| compound | symmetry | functional | D(E) averaged from about 0.4 eV below to about 0.4 eV above E$_{F}$ [states/eV per atom] |
|---|---|---|---|
| rhombohedral Hf5 N7 Nb1 Ti1 | R3m | r2SCAN+SOC | 0.336 |